Simulation summary

Formula & Symmetry & Case & Functional & Remark & Result \\
\hline
C & Fd-3m & Al on C's site, charge 0, spin 1/2, about C3v symmetry, nucleus: C with 4 C at 1.52 to 1.56 Å, 4.17 Å from the atom with the most spin, mean of 3 alike & r²SCAN on HSE06 geometries & in a test radical the isotropic part was over 25% off the all-electron value & isotropic ¹³C hyperfine coupling constant 1.47 MHz; ¹³C anisotropic hyperfine parameter b (A∥ = a + 2b) 2.08 MHz \\
4H-SiC & P63mc & O(i)-F(i) complex, 4H polytype, charge 0, spin 1/2, about Cs symmetry, nucleus: C with 1 O at 1.40 Å and 3 Si at 1.84 to 2.22 Å, with the most spin & PBEsol on HSE06 geometries & this charge is never the stable one & isotropic ¹³C hyperfine coupling constant 84.7 MHz; ¹³C anisotropic hyperfine parameter b (A∥ = a + 2b) 57.0 MHz; spin density integrated over the atom's Voronoi cell 0.546 electrons \\
Si & - & C(i) center, charge +1, spin 1/2, about C2v symmetry, nucleus: C with 3 Si at 1.77 to 1.85 Å, part of the defect and with the most spin & r²SCAN on HSE06 geometries & in a test radical the isotropic part was over 25% off the all-electron value & isotropic ¹³C hyperfine coupling constant 100 MHz; ¹³C anisotropic hyperfine parameter b (A∥ = a + 2b) 49.5 MHz \\
α-quartz SiO2 & - & C(i) center, charge -1, spin 1/2, about C1 symmetry, nucleus: C with 1 O at 1.33 Å and 2 Si at 1.81 Å, part of the defect and with the most spin & PBEsol on HSE06 geometries & - & isotropic ¹³C hyperfine coupling constant 22.6 MHz; ¹³C anisotropic hyperfine parameter b (A∥ = a + 2b) 50.6 MHz; spin density integrated over the atom's Voronoi cell 0.566 electrons \\